Relaxed structures from a DFT study of a neutral Te atom on Si's site in clean Si(001)-2×1, strained by +3.0% in its plane

They can include metastable forms and reference structures, such as a clean host or a free molecule. Learned potentials proposed many of the starting structures, and made any amorphous part.

A slab (H32Si223Te), relaxed in r2SCAN+rVV10 with the first 64 atoms held:
256
Lattice="15.836 0 0 0 15.836 0 0 0 30" pbc="T T F"
H 1.154 1.98 6
H 2.805 1.98 6
H 5.113 1.98 6
H 6.764 1.98 6
H 9.072 1.98 6
H 10.723 1.98 6
H 13.031 1.98 6
H 14.682 1.98 6
H 1.154 5.939 6
H 2.805 5.939 6
H 5.113 5.939 6
H 6.764 5.939 6
H 9.072 5.939 6
H 10.723 5.939 6
H 13.031 5.939 6
H 14.682 5.939 6
H 1.154 9.898 6
H 2.805 9.898 6
H 5.113 9.898 6
H 6.764 9.898 6
H 9.072 9.898 6
H 10.723 9.898 6
H 13.031 9.898 6
H 14.682 9.898 6
H 1.154 13.857 6
H 2.805 13.857 6
H 5.113 13.857 6
H 6.764 13.857 6
H 9.072 13.857 6
H 10.723 13.857 6
H 13.031 13.857 6
H 14.682 13.857 6
Si 0 1.98 6.942
Si 3.959 1.98 6.942
Si 7.918 1.98 6.942
Si 11.877 1.98 6.942
Si 0 5.939 6.942
Si 3.959 5.939 6.942
Si 7.918 5.939 6.942
Si 11.877 5.939 6.942
Si 0 9.898 6.942
Si 3.959 9.898 6.942
Si 7.918 9.898 6.942
Si 11.877 9.898 6.942
Si 0 13.857 6.942
Si 3.959 13.857 6.942
Si 7.918 13.857 6.942
Si 11.877 13.857 6.942
Si 0 0 8.273
Si 3.959 0 8.273
Si 7.918 0 8.273
Si 11.877 0 8.273
Si 0 3.959 8.273
Si 3.959 3.959 8.273
Si 7.918 3.959 8.273
Si 11.877 3.959 8.273
Si 0 7.918 8.273
Si 3.959 7.918 8.273
Si 7.918 7.918 8.273
Si 11.877 7.918 8.273
Si 0 11.877 8.273
Si 3.959 11.877 8.273
Si 7.918 11.877 8.273
Si 11.877 11.877 8.273
Si 1.979 0.001 9.598
Si 5.939 0.001 9.604
Si 9.897 0 9.597
Si 13.856 0.001 9.604
Si 1.98 3.959 9.597
Si 5.939 3.959 9.604
Si 9.898 3.959 9.596
Si 13.856 3.959 9.604
Si 1.979 7.917 9.597
Si 5.939 7.917 9.604
Si 9.897 7.917 9.596
Si 13.856 7.917 9.604
Si 1.98 11.877 9.599
Si 5.939 11.877 9.605
Si 9.898 11.877 9.597
Si 13.856 11.877 9.605
Si 1.979 1.981 10.923
Si 5.94 1.98 10.935
Si 9.898 1.98 10.921
Si 13.855 1.98 10.935
Si 1.979 5.938 10.923
Si 5.94 5.938 10.935
Si 9.898 5.938 10.921
Si 13.855 5.938 10.935
Si 1.98 9.895 10.923
Si 5.94 9.896 10.935
Si 9.898 9.896 10.921
Si 13.855 9.896 10.935
Si 1.979 13.858 10.925
Si 5.94 13.857 10.935
Si 9.897 13.857 10.921
Si 13.854 13.857 10.935
Si 0.006 1.982 12.256
Si 3.953 1.981 12.255
Si 7.928 1.98 12.257
Si 11.867 1.981 12.257
Si 0.006 5.937 12.257
Si 3.953 5.938 12.256
Si 7.928 5.937 12.257
Si 11.867 5.938 12.257
Si 0.006 9.894 12.256
Si 3.954 9.895 12.256
Si 7.928 9.896 12.256
Si 11.868 9.896 12.257
Si 0.003 13.859 12.257
Si 3.954 13.859 12.257
Si 7.928 13.857 12.257
Si 11.867 13.858 12.257
Si 0.007 0.004 13.585
Si 3.955 0.004 13.585
Si 7.935 0.001 13.585
Si 11.866 0.002 13.586
Si 0.003 3.959 13.587
Si 3.948 3.96 13.584
Si 7.929 3.959 13.587
Si 11.86 3.96 13.586
Si 0.009 7.915 13.586
Si 3.955 7.915 13.587
Si 7.936 7.916 13.585
Si 11.867 7.917 13.587
Si 0.005 11.875 13.58
Si 3.948 11.876 13.579
Si 7.929 11.875 13.583
Si 11.861 11.876 13.582
Si 1.981 0 14.93
Si 5.949 0.003 14.889
Si 9.901 0.002 14.944
Si 13.853 0.008 14.893
Si 1.976 3.96 14.933
Si 5.938 3.959 14.889
Si 9.894 3.959 14.946
Si 13.845 3.96 14.892
Si 1.983 7.917 14.933
Si 5.95 7.914 14.891
Si 9.902 7.916 14.945
Si 13.856 7.914 14.893
Si 1.977 11.878 14.926
Si 5.937 11.875 14.883
Si 9.895 11.876 14.939
Si 13.85 11.875 14.882
Si 5.947 1.983 16.21
Si 13.838 1.989 16.218
Si 5.95 5.934 16.212
Si 13.845 5.935 16.216
Si 5.946 9.895 16.203
Si 13.853 9.897 16.202
Si 5.942 13.855 16.198
Si 13.858 13.855 16.195
Si 1.972 1.979 16.268
Si 9.897 1.981 16.289
Si 1.978 5.938 16.272
Si 9.901 5.937 16.289
Si 1.978 9.901 16.264
Si 9.901 9.897 16.282
Si 1.982 13.856 16.264
Si 9.9 13.855 16.278
Si 3.993 1.966 17.552
Si 7.884 1.981 17.587
Si 11.9 1.989 17.601
Si 15.79 1.983 17.562
Si 4.001 5.939 17.56
Si 7.889 5.93 17.59
Si 11.908 5.936 17.597
Si 15.794 5.939 17.564
Si 3.997 9.906 17.551
Si 7.883 9.901 17.575
Si 11.918 9.901 17.576
Si 15.798 9.906 17.556
Si 4 13.853 17.555
Si 7.879 13.85 17.565
Si 11.924 13.853 17.561
Si 15.802 13.857 17.552
Si 15.761 -0.001 18.876
Si 4.015 3.948 18.867
Si 7.9 3.956 18.935
Si 15.789 3.96 18.892
Si 3.977 7.928 18.877
Si 7.86 7.917 18.904
Si 11.917 7.922 18.91
Si 15.758 7.925 18.877
Si 4.044 11.878 18.885
Si 7.894 11.879 18.903
Si 11.956 11.883 18.898
Si 15.813 11.884 18.883
Si 3.986 15.827 18.886
Si 7.843 15.826 18.895
Si 11.918 15.824 18.894
Si 11.915 3.969 18.957
Si 1.999 3.953 20.084
Si 1.942 7.928 20.088
Si 9.881 7.97 20.132
Si 2.02 11.881 20.086
Si 9.931 11.887 20.11
Si 1.945 15.833 20.088
Si 9.877 15.764 20.086
Si 9.893 3.923 20.24
Si 5.945 3.912 20.311
Si 13.845 7.933 20.339
Si 5.902 7.963 20.314
Si 5.97 11.878 20.339
Si 13.901 11.892 20.331
Si 5.902 15.813 20.332
Si 13.844 15.83 20.328
Si 13.879 3.966 20.356
Si 9.923 1.854 21.4
Si 1.982 1.976 21.378
Si 1.951 5.938 21.358
Si 10.031 6.005 21.391
Si 1.989 9.906 21.383
Si 9.929 9.937 21.408
Si 9.906 13.832 21.414
Si 1.986 13.857 21.383
Si 5.734 5.933 21.571
Si 5.931 1.95 21.708
Si 13.867 1.966 21.704
Si 13.866 5.961 21.715
Si 5.956 9.914 21.736
Si 13.88 9.917 21.7
Si 5.95 13.845 21.726
Si 13.867 13.867 21.713
Si 8.021 1.715 22.908
Si 0.134 1.877 22.905
Si 11.785 2.04 22.93
Si 3.826 2.072 22.906
Si 3.759 5.835 22.916
Si 0.129 6.041 22.909
Si 0.139 9.812 22.903
Si 8.084 9.881 22.903
Si 3.837 10.008 22.912
Si 11.797 10.034 22.894
Si 3.835 13.756 22.907
Si 11.771 13.782 22.91
Si 8.051 13.948 22.928
Si 0.137 13.96 22.906
Si 11.799 5.895 22.975
Te 7.977 6.006 23.058
Si 9.197 3.632 23.246
Si 8.981 11.919 23.538
Si 1.008 3.957 23.615
Si 2.936 7.939 23.614
Si 10.931 7.99 23.557
Si 1.016 11.885 23.62
Si 2.951 15.832 23.615
Si 10.862 15.829 23.57
Si 0.732 0.001 24.267
Si 3.233 3.946 24.282
Si 11.235 3.937 24.316
Si 0.719 7.926 24.261
Si 3.237 11.883 24.27
Si 11.194 11.901 24.293
Si 8.645 15.772 24.366
Si 8.771 8.215 24.505

A slab (H32Si223Te), relaxed in r2SCAN+rVV10 with the first 64 atoms held:
256
Lattice="15.836 0 0 0 15.836 0 0 0 30" pbc="T T F"
H 1.154 1.98 6
H 2.805 1.98 6
H 5.113 1.98 6
H 6.764 1.98 6
H 9.072 1.98 6
H 10.723 1.98 6
H 13.031 1.98 6
H 14.682 1.98 6
H 1.154 5.939 6
H 2.805 5.939 6
H 5.113 5.939 6
H 6.764 5.939 6
H 9.072 5.939 6
H 10.723 5.939 6
H 13.031 5.939 6
H 14.682 5.939 6
H 1.154 9.898 6
H 2.805 9.898 6
H 5.113 9.898 6
H 6.764 9.898 6
H 9.072 9.898 6
H 10.723 9.898 6
H 13.031 9.898 6
H 14.682 9.898 6
H 1.154 13.857 6
H 2.805 13.857 6
H 5.113 13.857 6
H 6.764 13.857 6
H 9.072 13.857 6
H 10.723 13.857 6
H 13.031 13.857 6
H 14.682 13.857 6
Si 0 1.98 6.942
Si 3.959 1.98 6.942
Si 7.918 1.98 6.942
Si 11.877 1.98 6.942
Si 0 5.939 6.942
Si 3.959 5.939 6.942
Si 7.918 5.939 6.942
Si 11.877 5.939 6.942
Si 0 9.898 6.942
Si 3.959 9.898 6.942
Si 7.918 9.898 6.942
Si 11.877 9.898 6.942
Si 0 13.857 6.942
Si 3.959 13.857 6.942
Si 7.918 13.857 6.942
Si 11.877 13.857 6.942
Si 0 0 8.273
Si 3.959 0 8.273
Si 7.918 0 8.273
Si 11.877 0 8.273
Si 0 3.959 8.273
Si 3.959 3.959 8.273
Si 7.918 3.959 8.273
Si 11.877 3.959 8.273
Si 0 7.918 8.273
Si 3.959 7.918 8.273
Si 7.918 7.918 8.273
Si 11.877 7.918 8.273
Si 0 11.877 8.273
Si 3.959 11.877 8.273
Si 7.918 11.877 8.273
Si 11.877 11.877 8.273
Si 1.98 0 9.599
Si 5.939 0 9.605
Si 9.898 0 9.597
Si 13.856 0 9.605
Si 1.979 3.96 9.597
Si 5.939 3.96 9.604
Si 9.897 3.959 9.596
Si 13.856 3.96 9.604
Si 1.98 7.918 9.597
Si 5.939 7.918 9.604
Si 9.898 7.918 9.596
Si 13.856 7.918 9.604
Si 1.979 11.877 9.598
Si 5.939 11.877 9.604
Si 9.897 11.877 9.597
Si 13.856 11.876 9.604
Si 1.98 1.981 10.923
Si 5.94 1.981 10.935
Si 9.898 1.98 10.921
Si 13.855 1.98 10.935
Si 1.979 5.939 10.923
Si 5.94 5.939 10.935
Si 9.898 5.939 10.921
Si 13.855 5.939 10.935
Si 1.979 9.897 10.923
Si 5.94 9.897 10.935
Si 9.898 9.897 10.921
Si 13.855 9.897 10.935
Si 1.979 13.855 10.925
Si 5.94 13.856 10.935
Si 9.897 13.856 10.921
Si 13.854 13.856 10.935
Si 0.006 1.981 12.256
Si 3.954 1.982 12.256
Si 7.927 1.98 12.256
Si 11.868 1.981 12.257
Si 0.006 5.939 12.257
Si 3.953 5.939 12.256
Si 7.928 5.939 12.257
Si 11.867 5.939 12.257
Si 0.006 9.895 12.256
Si 3.953 9.897 12.255
Si 7.928 9.896 12.257
Si 11.867 9.897 12.257
Si 0.004 13.854 12.257
Si 3.954 13.855 12.257
Si 7.927 13.856 12.257
Si 11.867 13.855 12.257
Si 0.005 0.001 13.581
Si 3.949 0.002 13.581
Si 7.928 0.001 13.584
Si 11.861 0.001 13.583
Si 0.01 3.961 13.586
Si 3.955 3.962 13.587
Si 7.936 3.96 13.585
Si 11.867 3.961 13.587
Si 0.004 7.917 13.587
Si 3.948 7.918 13.584
Si 7.929 7.918 13.587
Si 11.86 7.918 13.586
Si 0.008 11.873 13.585
Si 3.955 11.874 13.585
Si 7.935 11.875 13.585
Si 11.866 11.875 13.587
Si 1.977 -0.001 14.927
Si 5.938 0.002 14.886
Si 9.894 0.001 14.94
Si 13.85 0.001 14.883
Si 1.983 3.96 14.934
Si 5.95 3.963 14.89
Si 9.902 3.96 14.944
Si 13.856 3.962 14.892
Si 1.977 7.918 14.933
Si 5.938 7.919 14.89
Si 9.894 7.918 14.945
Si 13.846 7.917 14.891
Si 1.981 11.877 14.93
Si 5.949 11.875 14.889
Si 9.9 11.875 14.944
Si 13.854 11.87 14.892
Si 5.946 1.982 16.205
Si 13.852 1.98 16.203
Si 5.949 5.942 16.211
Si 13.846 5.942 16.213
Si 5.946 9.895 16.21
Si 13.84 9.889 16.216
Si 5.943 13.857 16.2
Si 13.857 13.857 16.197
Si 1.978 1.976 16.265
Si 9.9 1.98 16.283
Si 1.978 5.939 16.273
Si 9.9 5.939 16.287
Si 1.973 9.899 16.268
Si 9.896 9.896 16.288
Si 1.983 13.857 16.266
Si 9.899 13.857 16.279
Si 3.997 1.971 17.552
Si 7.883 1.977 17.578
Si 11.917 1.975 17.576
Si 15.798 1.973 17.557
Si 4.001 5.938 17.56
Si 7.888 5.946 17.587
Si 11.909 5.939 17.592
Si 15.795 5.94 17.564
Si 3.993 9.912 17.553
Si 7.884 9.897 17.587
Si 11.902 9.889 17.598
Si 15.791 9.896 17.562
Si 4 13.859 17.557
Si 7.879 13.862 17.568
Si 11.921 13.858 17.563
Si 15.801 13.856 17.553
Si 4.044 -0.001 18.886
Si 3.979 3.95 18.878
Si 7.861 3.962 18.906
Si 11.917 3.955 18.908
Si 15.759 3.953 18.877
Si 4.015 7.93 18.868
Si 7.898 7.919 18.93
Si 11.919 7.908 18.947
Si 15.79 7.919 18.892
Si 3.986 11.885 18.89
Si 7.845 11.886 18.9
Si 11.914 11.886 18.897
Si 15.76 11.879 18.878
Si 7.894 15.834 18.905
Si 11.954 15.829 18.899
Si 15.813 15.829 18.884
Si 9.883 3.91 20.134
Si 1.944 3.95 20.088
Si 1.999 7.926 20.084
Si 1.944 11.88 20.09
Si 9.876 11.937 20.097
Si 2.019 15.832 20.087
Si 9.931 15.823 20.113
Si 9.897 7.947 20.222
Si 5.97 -0.001 20.342
Si 5.904 3.916 20.316
Si 13.845 3.946 20.337
Si 5.945 7.965 20.312
Si 5.903 11.898 20.336
Si 13.842 11.885 20.329
Si 13.899 15.821 20.33
Si 13.878 7.913 20.354
Si 9.928 1.941 21.408
Si 1.989 1.972 21.382
Si 1.952 5.94 21.359
Si 10.04 5.877 21.388
Si 1.979 9.9 21.38
Si 9.921 9.998 21.402
Si 1.985 13.857 21.386
Si 9.905 13.876 21.418
Si 5.733 5.946 21.574
Si 5.957 1.964 21.739
Si 13.878 1.962 21.698
Si 13.866 5.918 21.712
Si 5.929 9.925 21.714
Si 13.863 9.912 21.703
Si 13.864 13.848 21.713
Si 5.949 13.868 21.728
Si 11.796 1.846 22.892
Si 3.837 1.874 22.913
Si 8.085 2.001 22.906
Si 0.138 2.064 22.9
Si 0.128 5.839 22.905
Si 3.758 6.047 22.92
Si 3.823 9.808 22.91
Si 11.781 9.84 22.928
Si 0.127 9.997 22.907
Si 8.021 10.158 22.914
Si 0.133 13.757 22.906
Si 8.05 13.77 22.929
Si 11.771 13.936 22.913
Si 3.836 13.956 22.91
Si 11.804 5.983 22.979
Te 7.988 5.878 23.051
Si 9.198 8.249 23.294
Si 8.979 15.798 23.544
Si 2.937 3.942 23.618
Si 10.933 3.89 23.559
Si 1.001 7.922 23.621
Si 2.953 11.884 23.625
Si 10.863 11.89 23.571
Si 1.013 15.828 23.624
Si 0.719 3.951 24.25
Si 3.225 7.935 24.283
Si 11.253 7.944 24.328
Si 0.729 11.877 24.258
Si 3.236 15.832 24.267
Si 11.193 15.818 24.29
Si 8.646 11.943 24.361
Si 8.774 3.667 24.506

A slab (H32Si223Te), relaxed in r2SCAN+rVV10 with the first 64 atoms held:
256
Lattice="15.836 0 0 0 15.836 0 0 0 30" pbc="T T F"
H 1.154 1.98 6
H 2.805 1.98 6
H 5.113 1.98 6
H 6.764 1.98 6
H 9.072 1.98 6
H 10.723 1.98 6
H 13.031 1.98 6
H 14.682 1.98 6
H 1.154 5.939 6
H 2.805 5.939 6
H 5.113 5.939 6
H 6.764 5.939 6
H 9.072 5.939 6
H 10.723 5.939 6
H 13.031 5.939 6
H 14.682 5.939 6
H 1.154 9.898 6
H 2.805 9.898 6
H 5.113 9.898 6
H 6.764 9.898 6
H 9.072 9.898 6
H 10.723 9.898 6
H 13.031 9.898 6
H 14.682 9.898 6
H 1.154 13.857 6
H 2.805 13.857 6
H 5.113 13.857 6
H 6.764 13.857 6
H 9.072 13.857 6
H 10.723 13.857 6
H 13.031 13.857 6
H 14.682 13.857 6
Si 0 1.98 6.942
Si 3.959 1.98 6.942
Si 7.918 1.98 6.942
Si 11.877 1.98 6.942
Si 0 5.939 6.942
Si 3.959 5.939 6.942
Si 7.918 5.939 6.942
Si 11.877 5.939 6.942
Si 0 9.898 6.942
Si 3.959 9.898 6.942
Si 7.918 9.898 6.942
Si 11.877 9.898 6.942
Si 0 13.857 6.942
Si 3.959 13.857 6.942
Si 7.918 13.857 6.942
Si 11.877 13.857 6.942
Si 0 0 8.273
Si 3.959 0 8.273
Si 7.918 0 8.273
Si 11.877 0 8.273
Si 0 3.959 8.273
Si 3.959 3.959 8.273
Si 7.918 3.959 8.273
Si 11.877 3.959 8.273
Si 0 7.918 8.273
Si 3.959 7.918 8.273
Si 7.918 7.918 8.273
Si 11.877 7.918 8.273
Si 0 11.877 8.273
Si 3.959 11.877 8.273
Si 7.918 11.877 8.273
Si 11.877 11.877 8.273
Si 1.98 0 9.599
Si 5.939 0 9.604
Si 9.898 0 9.597
Si 13.856 0 9.604
Si 1.979 3.959 9.598
Si 5.939 3.959 9.604
Si 9.897 3.959 9.597
Si 13.856 3.959 9.604
Si 1.98 7.918 9.597
Si 5.939 7.918 9.604
Si 9.898 7.918 9.596
Si 13.856 7.918 9.604
Si 1.979 11.877 9.598
Si 5.939 11.877 9.604
Si 9.897 11.877 9.597
Si 13.856 11.877 9.604
Si 1.98 1.981 10.924
Si 5.94 1.98 10.934
Si 9.898 1.98 10.922
Si 13.856 1.98 10.935
Si 1.98 5.939 10.923
Si 5.94 5.938 10.935
Si 9.898 5.938 10.921
Si 13.856 5.939 10.936
Si 1.979 9.897 10.923
Si 5.939 9.897 10.934
Si 9.898 9.897 10.921
Si 13.855 9.897 10.935
Si 1.979 13.856 10.924
Si 5.939 13.856 10.934
Si 9.897 13.857 10.921
Si 13.854 13.857 10.935
Si 0.007 1.98 12.257
Si 3.954 1.982 12.257
Si 7.927 1.979 12.256
Si 11.868 1.981 12.257
Si 0.007 5.939 12.257
Si 3.953 5.938 12.257
Si 7.927 5.939 12.256
Si 11.868 5.939 12.257
Si 0.006 9.896 12.256
Si 3.953 9.897 12.256
Si 7.927 9.896 12.255
Si 11.868 9.897 12.256
Si 0.004 13.855 12.257
Si 3.953 13.856 12.257
Si 7.927 13.857 12.256
Si 11.867 13.856 12.257
Si 0.005 0 13.584
Si 3.949 0.002 13.583
Si 7.927 0 13.585
Si 11.862 0.001 13.584
Si 0.012 3.96 13.585
Si 3.955 3.961 13.587
Si 7.935 3.959 13.584
Si 11.869 3.96 13.587
Si 0.006 7.918 13.587
Si 3.948 7.918 13.584
Si 7.928 7.918 13.586
Si 11.862 7.918 13.585
Si 0.008 11.875 13.584
Si 3.951 11.876 13.584
Si 7.933 11.876 13.582
Si 11.866 11.876 13.585
Si 5.938 0 14.889
Si 9.894 0 14.939
Si 13.849 -0.001 14.887
Si 1.984 3.96 14.935
Si 5.95 3.961 14.891
Si 9.901 3.959 14.941
Si 13.859 3.961 14.891
Si 1.978 7.92 14.934
Si 5.938 7.918 14.89
Si 9.894 7.92 14.942
Si 13.848 7.918 14.89
Si 1.979 11.879 14.931
Si 5.946 11.875 14.885
Si 9.898 11.876 14.94
Si 13.854 11.873 14.891
Si 1.978 15.834 14.931
Si 5.945 1.981 16.208
Si 13.857 1.979 16.205
Si 5.949 5.94 16.21
Si 13.856 5.941 16.209
Si 5.941 9.897 16.206
Si 13.846 9.893 16.212
Si 5.938 13.854 16.202
Si 13.854 13.855 16.203
Si 1.978 1.977 16.267
Si 9.901 1.979 16.28
Si 1.981 5.941 16.272
Si 9.903 5.94 16.281
Si 1.973 9.901 16.269
Si 9.895 9.898 16.284
Si 1.978 13.857 16.27
Si 9.895 13.855 16.278
Si 3.996 1.971 17.557
Si 7.886 1.974 17.578
Si 11.918 1.977 17.572
Si 15.801 1.974 17.563
Si 4.002 5.94 17.563
Si 7.891 5.947 17.58
Si 11.915 5.939 17.579
Si 15.801 5.942 17.566
Si 3.992 9.914 17.555
Si 7.879 9.901 17.579
Si 11.905 9.894 17.586
Si 15.793 9.898 17.564
Si 3.996 13.852 17.561
Si 7.876 13.853 17.568
Si 11.913 13.853 17.567
Si 15.798 13.859 17.561
Si 3.97 3.952 18.879
Si 7.859 3.963 18.902
Si 11.928 3.957 18.901
Si 15.772 3.957 18.881
Si 4.01 7.933 18.872
Si 7.891 7.924 18.915
Si 11.939 7.911 18.922
Si 15.798 7.922 18.894
Si 3.983 11.881 18.9
Si 7.839 11.88 18.904
Si 11.911 11.88 18.907
Si 15.769 11.88 18.882
Si 4.024 15.83 18.886
Si 7.881 15.827 18.901
Si 11.954 15.83 18.896
Si 15.806 15.833 18.893
Si 9.886 3.921 20.122
Si 1.95 3.956 20.108
Si 2 7.93 20.099
Si 1.947 11.878 20.108
Si 9.866 11.904 20.108
Si 2.006 15.829 20.102
Si 9.922 15.794 20.098
Si 9.91 7.946 20.167
Si 5.904 3.938 20.306
Si 13.855 3.958 20.333
Si 13.883 7.916 20.347
Si 5.945 7.971 20.308
Si 5.903 11.891 20.345
Si 13.847 11.886 20.329
Si 5.955 15.815 20.329
Si 13.888 15.83 20.341
Si 10.062 5.914 21.35
Si 9.97 1.925 21.369
Si 1.979 1.972 21.385
Si 1.956 5.947 21.371
Si 1.982 9.901 21.395
Si 9.931 9.952 21.419
Si 1.985 13.856 21.395
Si 9.918 13.85 21.429
Si 5.727 5.96 21.57
Si 5.902 1.967 21.686
Si 13.864 1.978 21.702
Si 13.865 5.931 21.711
Si 5.92 9.919 21.727
Si 13.882 9.912 21.696
Si 5.934 13.86 21.733
Si 13.881 13.851 21.712
Si 8.022 1.823 22.847
Si 3.818 1.878 22.917
Si 11.773 1.966 22.935
Si 0.129 2.064 22.903
Si 0.126 5.852 22.905
Si 3.763 6.06 22.931
Si 3.819 9.812 22.927
Si 11.807 9.833 22.927
Si 0.132 9.997 22.917
Si 8.021 10.132 22.93
Si 8.04 13.732 22.934
Si 0.139 13.759 22.915
Si 3.828 13.95 22.918
Si 11.793 13.932 22.919
Te 8.02 5.901 23.013
Si 11.793 5.92 22.961
Si 9.246 8.276 23.414
Si 9.438 3.523 23.473
Si 9.051 15.712 23.544
Si 2.938 3.957 23.585
Si 1 7.926 23.614
Si 2.952 11.883 23.621
Si 10.901 11.884 23.613
Si 1.007 15.831 23.609
Si 0.723 3.959 24.247
Si 11.247 0.017 24.258
Si 3.224 7.942 24.313
Si 11.346 7.908 24.299
Si 0.726 11.878 24.281
Si 8.667 11.919 24.346
Si 3.232 15.832 24.278
Si 11.501 3.923 24.358
